## In<sub>2</sub>GaSb<sub>3</sub> [P3m1, #156], neutral Ga monovacancy (V<sub>Ga</sub>), +2% equibiaxial strain in (0001) ∥ cubic {111}, supercell size: 24 atoms, pure elemental reservoirs
LDA results
remark: doubtful: it includes the strain energy of another functional's geometry
defect formation energy: 2.32 eV

## ZrSiO4 [Imm2], Sb substituting for Zr, under -1.5% of biaxial strain in the (110) plane (on the ordered crystal's own axes), 12.5% Sb
PBE0 results
computed electronic gap between occupied and empty levels: 2.735 eV
total magnetic moment per cell: 1 Bohr magnetons
largest on-site spin moment: 0.202 Bohr magnetons

## ordered W<sub>0.5</sub>Mo<sub>0.5</sub>SeTe [P-6m2, #187], Ta replacing W (Ta<sub>W</sub>), 1 in every 4 substituted
SCAN results
computed electronic gap between occupied and empty levels: 0.000 eV

## HfSiC<sub>2</sub>(11-20) surface [P6<sub>3</sub>mc, #186], thickness t = 8.4 Å
PET-OMat-S (machine-learned potential) results
specific surface energy: 1.35 J/m^2